DFT results

compound; functional; formation energy [eV/atom]
AlB2-type yttrium disilicide; GGA-PBEsol; -0.62